Simulation summary

Calculations on the (001) surface of Pd8GaGe2 in Immm (5.8 Å film) with r2SCAN+SOC yield a workfunction of 4.98 eV.
Calculations on a (110) slab of PtPdCu₂ intermetallic in Fm3̄m, #225 (8.4 Å thick film) with HISS+SOC yield a workfunction of 5.26 eV.
Calculations on C49 zirconium disilicide (100) (9.2 Å thick film) with HSE06 yield a workfunction of 4.49 eV. When ZrSi2 (Cmcm) is measured, the work function is 3.95 eV.
With HSE06, we obtain for a (100) film of TiSiSb (about 9 Å thick (on the ordered crystal's own axes), with V for the outermost Ti) (remark: doubtful) a workfunction of 4.48 eV.
With HSE06, we obtain for the (110) surface of MgScRhZn in F-43m (9.0 Å film) a workfunction of 3.53 eV.
With PBEsol, we obtain for a (112̄0) slab of BaIr intermetallic in P6₃/mmc, #194 (7.9 Å thick film) a workfunction of 2.72 eV.
With r2SCAN+rVV10, we obtain for a (001) slab of Nb₂Ni₇ intermetallic in C2/m, #12 (17.6 Å thick film) a workfunction of 5.17 eV.
Calculations on a (010) surface slab of SrAg₂In₅ intermetallic (thickness t ≈ 12 Å (ordered-cell indices)) with HSE06 yield a workfunction of 4.04 eV.